DFT results

CsLuF₄ (Cmcm), gap: HSE06, wavelength: 589, thickness: 500
functional: r2SCAN with independent particles and HSE06's gap, where absorption reaches 1 per μm
remark: by direct transitions alone, 0.23 eV above the indirect gap
photon energy at which absorption reaches 1 per μm: 8.41 eV

Cu₂ZrBr₆ (Cm)
functional: r2SCAN+rVV10 with independent particles and HSE06's gap, where absorption reaches 1 per μm
remark: by direct transitions alone, 0.09 eV above the indirect gap
photon energy at which absorption reaches 1 per μm: 3.07 eV

Li₂Sn₂Te₃ (R3̄m)
functional: r2SCAN+rVV10 with independent particles and HSE06's gap, where absorption reaches 1 per μm
photon energy at which absorption reaches 1 per μm: 1.26 eV

SrCuTeF (P4/nmm)
functional: r2SCAN+rVV10 with independent particles and HSE06's gap, where absorption reaches 1 per μm
photon energy at which absorption reaches 1 per μm: 2.99 eV

SbBO3 (P21), gap: HSE06, wavelength: 589, thickness: 500
functional: r2SCAN with independent particles and HSE06's gap, where absorption reaches 1 per μm
remark: by direct transitions alone, 0.06 eV above the indirect gap
photon energy at which absorption reaches 1 per μm: 4.98 eV

Li4SrP2 (R-3m)
functional: r2SCAN+rVV10 with independent particles and r2SCAN+rVV10's gap, where absorption reaches 1 per μm
remark: by direct transitions alone, 1.10 eV above the indirect gap
photon energy at which absorption reaches 1 per μm: 2.45 eV

Ba₅Hf₃Sb₂O₁₅ (C2/m)
functional: r2SCAN with independent particles and HSE06's gap, where absorption reaches 1 per μm
remark: by direct transitions alone, 0.33 eV above the indirect gap
photon energy at which absorption reaches 1 per μm: 3.63 eV

BaAlSiH (P3m1)
functional: r2SCAN with independent particles and r2SCAN's gap, where absorption reaches 1 per μm
remark: by direct transitions alone, 0.43 eV above the indirect gap
photon energy at which absorption reaches 1 per μm: 1.39 eV

Rb₂ZrAs₂ (Ibam), gap: HSE06, wavelength: 589, thickness: 500
functional: r2SCAN+rVV10 with independent particles and HSE06's gap, where absorption reaches 1 per μm
photon energy at which absorption reaches 1 per μm: 1.34 eV

Rb₂Pt₃S₄ (Fmmm)
functional: r2SCAN+rVV10 with independent particles and HSE06's gap, where absorption reaches 1 per μm
remark: by direct transitions alone, 0.20 eV above the indirect gap
photon energy at which absorption reaches 1 per μm: 2.57 eV

AsTeI (C2/m)
functional: r2SCAN+rVV10 with independent particles and HSE06's gap, where absorption reaches 1 per μm
remark: by direct transitions alone, 0.65 eV above the indirect gap
photon energy at which absorption reaches 1 per μm: 1.63 eV

K2Te3 (Immm), gap: HSE06, wavelength: 589, thickness: 500
functional: r2SCAN with independent particles and HSE06's gap, where absorption reaches 1 per μm
remark: by direct transitions alone, 0.62 eV above the indirect gap
photon energy at which absorption reaches 1 per μm: 1.76 eV

Na₂TeI₂Cl₄ (Pnnm)
functional: r2SCAN+rVV10 with independent particles and HSE06's gap, where absorption reaches 1 per μm
photon energy at which absorption reaches 1 per μm: 2.09 eV

Zn₂MoO₄(TeO₃) (P2₁)
functional: r2SCAN with independent particles and HSE06's gap, where absorption reaches 1 per μm
photon energy at which absorption reaches 1 per μm: 4.80 eV

Ba₃Ge₂O₄Te₃ (R3m)
functional: r2SCAN with independent particles and HSE06's gap, where absorption reaches 1 per μm
remark: by direct transitions alone, 0.14 eV above the indirect gap
photon energy at which absorption reaches 1 per μm: 2.24 eV

Lu₂CI₂ (P3̄m1)
functional: r2SCAN+D4 with independent particles and r2SCAN+D4's gap, where absorption reaches 1 per μm
remark: by direct transitions alone, 0.65 eV above the indirect gap
photon energy at which absorption reaches 1 per μm: 1.34 eV